Computed values

| Formula | Space group | System | Method | Result |
|---|---|---|---|---|
| Sn2Ge4SeTe5 | P3m1 | Ag substituting for Sn (3-fold site), 1 in 6 | DFT (PBEsol) | length of lattice vector a 4.188 angstrom; lattice parameter c 20.67 angstrom; average distance from the impurity site to the 3 nearest atoms 2.781 angstrom; lattice volume change on a per-atom basis -2.788 % |
| BaNiRuGe2 | I-4m2 | Mn substituting for Ru, 1 in 5 | r2SCAN meta-GGA | length of lattice vector a 4.067 angstrom; lattice parameter c 12.49 angstrom; average distance from the impurity site to the 4 nearest atoms 2.313 angstrom; lattice volume change on a per-atom basis -0.777 % |
| NbTaP₂ | C2 | titanium atom occupying a tantalum lattice site (Ti_Ta) (site 2 of 2), with 16.7% titanium | r2SCAN meta-GGA | length of lattice vector a 4.709 angstrom; b lattice parameter 11.43 angstrom; lattice parameter c 7.442 angstrom; average distance from the impurity site to the 6 nearest atoms 2.520 angstrom; lattice volume change on a per-atom basis -0.116 % |
| ZrS | P4/nmm | chromium atom occupying a zirconium lattice site (Cr_Zr), 1 out of 16 | r2SCAN meta-GGA | length of lattice vector a 3.602 angstrom; lattice parameter c 5.536 angstrom; average distance from the impurity site to the 6 nearest atoms 2.663 angstrom; lattice volume change on a per-atom basis -0.158 % |
| NbK₂Cl₂Br₄ | C2/m | - | r2SCAN meta-GGA | length of lattice vector a 12.27 angstrom; b lattice parameter 7.434 angstrom; lattice parameter c 7.545 angstrom; crystallographic density D_x 3.425 g/cm3; mean nearest-neighbour distance 2.666 angstrom; ∠(a, c) of the conventional cell 127.7 ° |
| KH₄F₅ | I4₁/a | sodium atom occupying a potassium lattice site (Na_K), 1 out of 4 | HSE06 hybrid DFT | length of lattice vector a 6.276 angstrom; lattice parameter c 12.87 angstrom; average distance from the impurity site to the 8 nearest atoms 2.537 angstrom; lattice volume change on a per-atom basis -5.333 % |
| Zn₂MgSe₃ | I4̄m2 | copper atom occupying a magnesium lattice site (Cu_Mg), with 11.1% copper | r2SCAN meta-GGA | length of lattice vector a 4.046 angstrom; lattice parameter c 17.36 angstrom; average distance from the impurity site to the 4 nearest atoms 2.433 angstrom; lattice volume change on a per-atom basis -0.839 % |
| Cu3Au-type Cu₃Pt | - | lithium atom occupying a platinum lattice site (Li_Pt), 1 out of 8 | r2SCAN meta-GGA | length of lattice vector a 3.675 angstrom; average distance from the impurity site to the 12 nearest atoms 2.576 angstrom; lattice volume change on a per-atom basis -0.698 % |